Computed values

In2TeN in P4/mmm, #123 by WC (remark: doubtful: it includes the strain energy of another functional's geometry) → enthalpy of mixing ΔH_mix from the Fm-3m end members InTe and InN 781.5 meV atom⁻¹